Calculated properties

| formula | system | functional | Bader charge of the Se atom (defect charge 0) [e] |
|---|---|---|---|
| zincblende CdS | selenium on the sulfur site (Se_S) | r²SCAN | -0.83 |